Task: estimate the HSE06+BSE result for a freestanding sheet of SiS₂ (silicon disulfide).
Answer: binding energy of the lowest Q = 0 exciton 0.879 eV and optical gap (lowest bright exciton) 2.395 eV